Simulation summary

With rev-vdW-DF2, we obtain for an adlayer of atomic Mo on Si-terminated Mo5Si3(110) (1.01 nm² cell) (remark: lies above a mixture of thinner and denser layers in rev-vdW-DF2) a work function Φ at 4.0 nm⁻² of 4.20 eV, an average net Bader charge on each adsorbate at 4.0 nm^-2 of 0.10 e, a work function Φ at 6.0 nm⁻² of 4.42 eV, an average net Bader charge on each adsorbate at 6.0 nm^-2 of 0.07 e, a work function Φ at 8.0 nm⁻² of 4.06 eV and an average net Bader charge on each adsorbate at 8.0 nm^-2 of 0.07 e. With ωB97M-V without VV10//ωB97X-D3(BJ), we obtain for gaseous Mo(NH2)3 (name: triamidomolybdenum) (remark: not checked against measurements) an orientationally averaged static electronic polarizability of 11.0 Å3. With a mean-field microkinetic model on RPBE//rev-vdW-DF2 (worse than guessing on published processes), we obtain for thermal ALD of Rh on Rh(111) from Rh(MeCp)(chd), then H2 (doses: 10 Pa for 2 s then 100 Pa for 10 s, with 5 s purges, chd: 1,3-cyclohexadiene) (remark: this model missed its lab check; the model has no sink for the precursor's carbon, so any that stays limits growth; no growth of Rh; that may be false, as this functional puts deposition too far uphill) a net GPC (Rh, 100 °C) of 0.00 atoms/nm², a net GPC (Rh, 200 °C) of 0.00 atoms/nm², a net GPC (Rh, 300 °C) of 0.00 atoms/nm² and a net GPC (Rh, 400 °C) of 0.00 atoms/nm². With harmonic transition-state theory on r2SCAN+rVV10//rev-vdW-DF2, we obtain for the reaction cyclo[CH(Si)CHCHCHCH]* → (Cp)* + Si* on Ni/Si-terminated NiSi(111) (remark: the same calculation in rev-vdW-DF2 missed its lab check on barriers) a log10 of the forward rate constant in s⁻¹ at 200 °C of 9.3, a log10 of the forward rate constant in s⁻¹ at 300 °C of 10.1, a log10 of the forward rate constant in s⁻¹ at 400 °C of 10.7 and a base-10 logarithm of the per-site reverse rate constant in s⁻¹ at 300 °C and unit coverages of 4.0. Calculations on a parallel bilayer of CdI2-type PbCl2 on InSe in AbbA CaB stacking (sites labeled bottom to top, uppercase for anions and lowercase for cations, strained to the same lattice parameter) with HSE06 on r2SCAN+rVV10 geometries (remark: not checked against measurements) yield a valence band edge vs. the vacuum level above the top surface (at 0.19 of the way along Γ→K) of -6.332 eV, a fraction of the VBM probability density in layer 1 from the bottom of 96 %, a fraction of the VBM probability density in layer 2 from the bottom of 4 %, a conduction band edge at Γ with respect to the vacuum level above the slab of -4.259 eV, a fraction of the CBM probability density in layer 1 from the bottom of 91 % and a fraction of the CBM probability density in layer 2 from the bottom of 9 %. With PBEsol on HSE06 geometries, we obtain for the mean line of the regular Si atoms inside the amorphous SiO2 in a stack of (11̄00) GaN capped with SiO₂ (remark: one small model of the interface; the frozen core made Si's shifts 12% too large in test molecules) a standard deviation of per-atom Si 2p shifts in the initial-state approximation of 0.22 eV. With harmonic transition-state theory on r2SCAN+rVV10//rev-vdW-DF2, we obtain for the reaction SiHCl* → SiCl* + H* on Ru/Si-terminated CsCl-type RuSi(110) (remark: the same calculation in rev-vdW-DF2 missed its lab check on barriers) a log10 of the forward rate constant in s⁻¹ at 200 °C of 10.4, a log10 of the forward rate constant in s⁻¹ at 300 °C of 10.9, a log10 of the forward rate constant in s⁻¹ at 400 °C of 11.3 and a base-10 logarithm of the per-site reverse rate constant in s⁻¹ at 300 °C and unit coverages of 10.0. With ωB97M-V//ωB97X-D3(BJ), we obtain for the gas-phase ion-pair formation e⁻ + MgCl(OSiMe3) → Mg(OSiMe3)⁺ (rearranged) + Cl⁻ + e⁻ (remark: not checked against measurements) a thermochemical onset at 0 K of 8.21 eV. With DD-r2SCAN, we obtain for interstitial Ru in monoclinic HfO2 (P21/c) (net spin 0 μB at charge 0 and 1 μB at charge -1, in a metastable form at charge -1) (remark: one charge is never the lowest (negative U); the host also self-traps holes; such values missed their lab check) a full width at half maximum of the emission band at 0 K for hole capture at charge -1 of 0.43 eV. With harmonic transition-state theory on rev-vdW-DF2, we obtain for the reaction chain-C6* → 2 CCC* on Si-terminated PtSi(011) (axes b < a < c) (chain-C6: a chain of bare carbon atoms) (remark: this method missed its lab check on barriers) a log10 of the forward rate constant in s⁻¹ at 200 °C of -7.6, a log10 of the forward rate constant in s⁻¹ at 300 °C of -4.3 and a log10 of the forward rate constant in s⁻¹ at 400 °C of -1.9. With ωB97M-V//PBE0-D3(BJ), we obtain for the gas-phase reaction Cu(mmp)2 → Cu(mmp) + mmp (mmp: 1-methoxy-2-methyl-2-propoxo) (remark: not checked against measurements) a BDE_298 of 328.7 kJ mol⁻¹, a free energy change ΔG for the reaction at 298 K, 1 bar of 262 kJ mol⁻¹, a free energy change ΔG for the reaction at 500 K, 1 bar of 216 kJ mol⁻¹ and a free energy change ΔG for the reaction at 700 K, 1 bar of 170 kJ mol⁻¹. Calculations on a Ga atom (bonded to 5 O; 3.78 Å from the defect) at an O vacancy holding one H (charge -1; as H on metal; the missing O was bonded to 2 In and 1 Ga; nearest metals In at 1.9 Å, In at 2.1 Å, Ga at 2.9 Å, In at 3.1 Å and Ga at 3.2 Å) in amorphous InGaZnO_x (In/Ga/Zn molar ratio 4/2/3) with HSE06 on r2SCAN geometries (remark: such values missed their lab check; a learned potential made the glass; it may ionize in a larger cell; metals trap two of the electrons, and in HSE06 such forms are almost never as stable as charge +1; includes a lasting rearrangement of the glass; the sign means little, as η is near 1) yield a ⁷¹Ga quadrupolar coupling constant C_Q of -21.3 MHz. Calculations on Mo(PF₂)₂(a) → Mo(PF₂)(a) + PF₂(a) on the molybdenum (110) surface with harmonic transition-state theory on optB88-vdW//rev-vdW-DF2 (remark: the same calculation in rev-vdW-DF2 missed its lab check on barriers; only an estimate, as no saddle converged; a reactant or product has no intact minimum) yield a base-10 logarithm of the per-site reverse rate constant in s⁻¹ at 300 °C and unit coverages of 8.5. Calculations on the reaction NH3(g) + H* → NH2* + H2(g) (exchange with a surface group; the molecule's H atom bonds to the surface group's H atom, and the rest of the molecule stays on the surface) at a surface Al atom on H-covered AlN(0001) (H on three top atoms in four, 1.00 nm² cell) with r2SCAN+rVV10 (remark: not checked against measurements) yield an adsorption energy before reaction (negative if bound) of -2.74 eV, an energy of the separated products relative to the separated reactants of -1.56 eV, a reaction energy ΔE, separated reactants → adsorbed products (before desorption) of -1.95 eV and a desorption energy E_des (gaseous product) of 0.39 eV. With RPBE on r2SCAN geometries, we obtain for the silicon recoil atom in cubic Si (Fd3̄m) (4-fold coordinated by Si, 144 atoms in the cell, 0 K, knock-on direction ≈3° from [221] and 19° from an outward bond vector, Si atom 2.2 Å ahead and 0.8 Å off that line, one run with recoil energy 15.7 eV) (remark: not checked against measurements) a highest potential energy of any trajectory frame, referenced to the ideal crystal of 12.31 eV. With PBE0-D3(BJ)//ωB97X-D3(BJ), we obtain for the exit-channel complex of the gas-phase Ir(CH₂CHCH₂)(CO)₃ + SiH₄ → Ir(SiH₃)(CO)₃ + CH₃CHCH₂ silylation (singlet state) (remark: not checked against measurements) a ΔH(298 K) relative to separated reactants of -111.3 kJ mol⁻¹.